We ran rev-vdW-DF2 on the reaction Mo(Cp)* + O* → Mo* + cyclo[CH(O)CHCHCHCH]* on Mo(110) (remark: the saddle has no imaginary mode on a rigid slab; the saddle is only one stage's, and another may be higher; a lower path, on which other bonds change too, may exist; the barrier may be far too high, as the path may not begin at the reactant's lowest pose; DFT didn't follow the whole path) and found that its Mo-C distance in the transition state (breaking bond) is 3.05 Å, its C-O distance in the transition state (forming bond) is 1.50 Å, its net Bader charge on the adsorbate in the transition state is -1.68 e and its zero-point correction to the forward barrier is 0.05 eV.